Simulation summary

| Crystal | Space group | System | Method | Remark | Defect formation energy [eV] |
|---|---|---|---|---|---|
| Mg4CdZn3O8 | Pm | neutral Mg vacancy (site 2 of 4), 32-atom cell, from the pure elements | r2SCAN | - | 8.71 |
| Ti3CrPt12 | P4/mmm, #123 | neutral Pt vacancy defect (v_Pt) (site 3 of 5), 32-atom cell, from the pure elements | MS1 | doubtful: it includes the strain energy of another functional's geometry | 2.48 |